Computed values

Chevrel-phase NdMo6S8 by r2SCAN → absorption of a small sphere in water (400 to 700 nm) 7.6 μm²/μm³, absorption of a small sphere in water (700 to 1350 nm) 1.2 μm²/μm³
LuZn3 (Pnma) by r2SCAN → absorption of a small sphere in water (400 to 700 nm) 14 μm²/μm³, absorption of a small sphere in water (700 to 1350 nm) 4.4 μm²/μm³
WC-type CrC (P-6m2) by r2SCAN → absorption of a small sphere in water (400 to 700 nm) 8.4 μm²/μm³, absorption of a small sphere in water (700 to 1350 nm) 2.6 μm²/μm³
Zr3Pd2Zn4 (Cccm) by r2SCAN → absorption of a small sphere in water (400 to 700 nm) 14 μm²/μm³, absorption of a small sphere in water (700 to 1350 nm) 3.6 μm²/μm³
Ta3S2 (Aem2) by r2SCAN → absorption of a small sphere in water (400 to 700 nm) 11 μm²/μm³, absorption of a small sphere in water (700 to 1350 nm) 2.6 μm²/μm³
Ti2AuAl3 (P63/mmc) by r2SCAN → absorption of a small sphere in water (400 to 700 nm) 16 μm²/μm³, absorption of a small sphere in water (700 to 1350 nm) 5.2 μm²/μm³
CuAu8In2 (C2/m) by r2SCAN → absorption of a small sphere in water (400 to 700 nm) 23 μm²/μm³, absorption of a small sphere in water (700 to 1350 nm) 2.1 μm²/μm³
PtInBi (F-43m) by r2SCAN → absorption of a small sphere in water (400 to 700 nm) 16 μm²/μm³, absorption of a small sphere in water (700 to 1350 nm) 5.4 μm²/μm³
CaPtAu (Imma) by r2SCAN → absorption of a small sphere in water (400 to 700 nm) 20 μm²/μm³, absorption of a small sphere in water (700 to 1350 nm) 4.5 μm²/μm³
CaMgBi (I4/mmm) by r2SCAN+rVV10 → absorption of a small sphere in water (400 to 700 nm) 10 μm²/μm³, absorption of a small sphere in water (700 to 1350 nm) 2.8 μm²/μm³
AuIn6Bi2 (P2/m) by r2SCAN+rVV10 → absorption of a small sphere in water (400 to 700 nm) 10 μm²/μm³, absorption of a small sphere in water (700 to 1350 nm) 3.2 μm²/μm³
Sr2PdCuN (P4/mmm) by r2SCAN → absorption of a small sphere in water (400 to 700 nm) 18 μm²/μm³, absorption of a small sphere in water (700 to 1350 nm) 4.5 μm²/μm³